First-principles data

r2SCAN+rVV10 gives a two-dimensional crystal of 6R-PbI2 (3 layers) (remark: doubtful: the result may have an error that comes from the set-up or the analysis) a me* of 0.29 mₑ. DFT-LDA predicts that a two-dimensional crystal of rhombohedral CrBr3 [R-3] (1 layer) (remark: doubtful) has a me* of 2.31 mₑ. DFT-LDA gives monoclinic Ba2Se3S [Pc] a me* of 0.19 mₑ. r2SCAN+D3(BJ) gives monoclinic BiSbTe3 [C2/m] a me* of 0.12 mₑ. vdW-DF predicts that a two-dimensional crystal of monoclinic CrCl3 [C2/m] (2 layers) (remark: doubtful) has a me* of 5.99 mₑ. PBE+D3(BJ) predicts that a two-dimensional crystal of triclinic Sn3Se2S4 [P-1] (2 layers) (remark: doubtful) has a me* of 0.36 mₑ. r²SCAN gives tetragonal CsKSn4Cl10 [I422] (remark: doubtful) a me* of 0.51 mₑ. PBE+D3(BJ) predicts that a two-dimensional crystal of tetragonal GeS2 [P42/nmc] (2 layers) has a me* of 0.26 mₑ. r2SCAN+D3(BJ) predicts that tetradymite-type Bi2Te2Se has a me* of 0.11 mₑ. DFT-LDA gives monoclinic Sb4S3Te3 [Cm] (remark: doubtful: the gap is so narrow that the bands may be inverted) a me* of 0.22 mₑ. LDA+U predicts that tetragonal Pb2HfTiO6 [I4/m] has a me* of 0.27 mₑ. PBE+D3(BJ) predicts that a two-dimensional crystal of beta-H2CdO2 (2 layers) has a me* of 0.34 mₑ.